Computed values

| formula | case | method | remark | shear-type domain boundary energy (Frenkel-Kontorova) [eV/nm] | tensile domain wall energy (Frenkel-Kontorova model) [eV/nm] | tensile domain wall width (Frenkel-Kontorova model) [nm] |
|---|---|---|---|---|---|---|
| bilayer of GaSe-type GaInSe2 (Se-Ga-In-Se from the bottom) on GaSe-type GaInSe2 (Se-In-Ga-Se from the bottom) sliding from AbbA BccB to AbbA CaaC stacking | sites labeled bottom to top, uppercase for anions and lowercase for cations | r2SCAN+rVV10 | not checked against measurements | 0.685 | 1.131 | 6.37 |